First-principles data

PbIBr (P2_1/m, monoclinic) was studied in r2SCAN+rVV10 (remark: without LO-TO splitting), where its highest-frequency Γ mode without LO–TO splitting equals 122 cm⁻¹.
Te2SeO7 (P-1, triclinic) was studied in r2SCAN+D4 (remark: without LO-TO splitting), where its highest-frequency Γ mode without LO–TO splitting equals 997 cm⁻¹.
Within r2SCAN+D4, TeCl (R-3m, rhombohedral) (remark: without LO-TO splitting) is found to have a highest-frequency Γ mode without LO–TO splitting of 240 cm⁻¹.
Within DFT-r2SCAN, Mg4V3O14As (Cm, monoclinic) (remark: without LO-TO splitting) is found to have a highest-frequency Γ mode without LO–TO splitting of 988 cm⁻¹.
Within DFT-r2SCAN, RhAlCu2O4 (C2/m, monoclinic) (remark: without LO-TO splitting) is found to have a highest-frequency Γ mode without LO–TO splitting of 718 cm⁻¹.
IrICl2 (C2/m, monoclinic) was studied in r2SCAN+rVV10 (remark: without LO-TO splitting), where its highest-frequency Γ mode without LO–TO splitting equals 317 cm⁻¹.
Na3SbS4 (I-43m) was studied in DFT-r2SCAN (remark: without LO-TO splitting), where its highest-frequency Γ mode without LO–TO splitting equals 378 cm⁻¹.
Within DFT-r2SCAN, Y2BaSi3O10 (P4/mmm, tetragonal) (remark: without LO-TO splitting) is found to have a highest-frequency Γ mode without LO–TO splitting of 1044 cm⁻¹.
TaTiAlO6 (P312, trigonal) was studied in DFT-r2SCAN (remark: without LO-TO splitting), where its highest-frequency Γ mode without LO–TO splitting equals 832 cm⁻¹.
CdAlBO4 (I-4) was studied in DFT-r2SCAN (remark: without LO-TO splitting), where its highest-frequency Γ mode without LO–TO splitting equals 929 cm⁻¹.
Within DFT-r2SCAN, NiRb2Te2 (Immm, orthorhombic) (remark: without LO-TO splitting) is found to have a highest-frequency Γ mode without LO–TO splitting of 233 cm⁻¹.
PtLi2Se2 (Cmc2_1, orthorhombic) was studied in r2SCAN+rVV10 (remark: without LO-TO splitting), where its highest-frequency Γ mode without LO–TO splitting equals 340 cm⁻¹.